DFT-HSE06 run on Ba3RuN3 (No. 176) finished: maximum absolute site-projected moment within Ru spheres = 0.72 μB, maximum absolute site-projected moment within N spheres = 0.20 μB
DFT-r2SCAN run on La2MnIr3Si4 (No. 115) finished: shear modulus = 54.9 GPa, Young modulus = 146 GPa, Poisson ratio = 0.33, volumetric mass density = 9.51 g/cm3, bulk modulus of elasticity = 147 GPa, AU = 0.47
r2SCAN+rVV10 run on Cu2(NO3)4·5H2O (No. 15) finished: Pugh ratio (K/G) = 2.14, speed of longitudinal sound waves = 4.05 km s⁻¹, shear wave velocity = 2.18 km s⁻¹, mean sound speed = 2.43 km s⁻¹, TD = 346 K, amorphous limit of the lattice thermal conductivity = 1.1 W/(m K)
DFT-r2SCAN run on Zr4P3S (No. 166) finished: R(450 nm) = 39 %, R(550 nm) = 47 %, R(633 nm) = 57 %, R(650 nm) = 60 %